Computed values

When a surface Mo atom (bonded to H and 10 Mo, and to C and Al of the adsorbate; 0.2 Å above the adsorbate-free surface's top heavy atom) beside intact adsorbed AlMe2(OiPr) on clean Mo(110) surface (surface concentration Γ = 0.89 nm⁻²) is calculated with RPBE ΔSCF on r2SCAN+rVV10 geometries (remark: its lab check passed, but had no case like this; at best metastable, as a reacted form is lower), the core-level Mo 3d5/2 binding energy (from the Fermi level, calibrated to one measured line) is 227.89 eV and the core-level Mo 3d5/2 binding-energy shift (relative to the substrate's own line) is 0.00 eV.